Computed values

K$_4$Sb$_2$Br$_3$Cl$_9$ (No. 2); HSEsol; E$_{form}$ -1.4 eV/atom
TiFeRuGe (No. 216); r²SCAN; E$_{form}$ -0.5 eV/atom
Y$_2$Ni$_8$B$_2$H$_3$ (No. 183); GGA-PBE; E$_{form}$ -0.4 eV/atom
Hg$_3$Cl$_2$ (No. 139); r²SCAN+rVV10; E$_{form}$ -0.5 eV/atom
rock-salt EuSe (Fm-3m); HSE06; E$_{form}$ -2.2 eV/atom; vs expt.: formation enthalpy -2.033 eV/atom (rock-salt, 298 K)
SrZrN$_2$ (No. 166); r²SCAN+rVV10; E$_{form}$ -1.6 eV/atom
Na$_2$Mn(SO$_4$)F$_2$ (No. 2); r²SCAN; E$_{form}$ -2.2 eV/atom
Ni8Te3 (P-3m1); r²SCAN+rVV10; E$_{form}$ 0.0 eV/atom
YbIn (No. 221); r²SCAN; E$_{form}$ -0.6 eV/atom
Li$_6$Sb (No. 71); GGA-PBE; E$_{form}$ -0.2 eV/atom
CrVO$_4$ (No. 65); GGA-PBE; E$_{form}$ -2.1 eV/atom
ZrMnIr$_2$ (No. 225); GGA-PBEsol; E$_{form}$ -0.4 eV/atom
KCuMnF$_6$ (No. 15); r²SCAN+U; E$_{form}$ -2.6 eV/atom
Li6SrON2 (P-3m1); r²SCAN; E$_{form}$ -0.9 eV/atom
LuPt2Sn (P63/mmc); GGA-PBE; E$_{form}$ -1.0 eV/atom
Ca2VN3 (Cmcm); r²SCAN; E$_{form}$ -1.3 eV/atom
Na2Mn2Cl3F3 (R32); r²SCAN+U; E$_{form}$ -2.4 eV/atom
UCoC$_2$ (No. 129); r²SCAN; E$_{form}$ -0.1 eV/atom
FeRhIr (No. 63); r²SCAN; E$_{form}$ -0.1 eV/atom
Hf7O11N2 (P1); GGA-PBE; E$_{form}$ -3.1 eV/atom
Rb(HF)F·H$_2$O (No. 9); r²SCAN+rVV10; E$_{form}$ -1.8 eV/atom
KAl(CO$_3$)$_2$ (No. 167); r²SCAN; E$_{form}$ -2.1 eV/atom
Li3AuS2 (Ibam); GGA-PBE; E$_{form}$ -1.1 eV/atom
CsEuI$_3$ (No. 62); GGA-PBE; E$_{form}$ -1.6 eV/atom